Calculated properties

PBE+D3(BJ) predicts that PbGeF8 in C2/m, No. 12 has a mass density of 5.178 g/cm3, an average nearest-neighbor distance of 1.904 Å, a b lattice parameter of 4.158 Å, a cell parameter along the c axis of 8.180 Å, a lattice parameter β (conventional cell) of 116.8 degrees and a mean Pb-site bond distance (CN = 6) of 2.095 Å.
optB88-vdW gives TaNbIr2 in P4/mmm (remark: doubtful) a mean Fermi speed of 5.154 10⁵ m/s.
r2SCAN predicts that magnesium antimonide (Mg3Sb2) in P-3m1, No. 164 (+0.5% isotropic strain within the (11-20) plane) has a unit-cell parameter a of 4.580 Å, a cell parameter along the c axis of 7.280 Å, a mass density of 3.991 g/cm3, an average nearest-neighbor distance of 2.881 Å, a minimum distance from Sb to its nearest neighbors of 2.823 Å and a maximum first-shell bond length around antimony of 3.134 Å. In experiments on unstrained Mg3Sb2 (La2O3 type, P-3m1), a = 4.58, c = 7.24 Å. In experiments on unstrained Mg3Sb2 (α, P-3m1), the density is 4.088 g/cm³.
HSE06@PBE gives Ge4SSe2Te in Pm, No. 6 (-0.5% isotropic strain within the (001) plane) a calculated bandgap of 0.92 eV.
PET-OMat-S (machine-learned potential) gives CoCu intermetallic in P63/mmc, No. 194 an elastic stiffness coefficient c44 of 54.11 GPa, a νH of 0.324, a polycrystalline longitudinal elastic wave velocity vl of 5.390 km s⁻¹, an aggregate shear-wave velocity VS of 2.751 km s⁻¹ and a Debye temperature derived from elastic moduli of 408.7 K.
PBEsol predicts that cubic KTaO3 (-2.4% isotropic strain within the (001) plane) has a mass density of 7.291 g/cm3, an average nearest-neighbor distance of 2.122 Å, a minimum distance from Ta to its nearest neighbors of 1.947 Å, a maximum first-shell bond length around tantalum of 2.013 Å and an εzz (z normal to the (001) plane) of 0.880 %. In the lab, unstrained KTaO3 (cubic perovskite, Pm-3m) shows a density of 7.012 g/cm³.
PBE+D3(BJ) gives Sn2S2SeTe in P3m1 (+1% biaxial strain in the (0001) plane) a volume of 25.5 Å3/atom.
LDA gives Sc4CuAgAl2 in P4/mmm (+2% biaxial strain in the (001) plane) a unit-cell parameter a of 4.758 Å, a cell parameter along the c axis of 6.480 Å, a mass density of 4.587 g/cm3, an average nearest-neighbor distance of 2.864 Å, a minimum distance from Ag to its nearest neighbors of 2.907 Å and a maximum first-shell bond length around silver of 2.907 Å.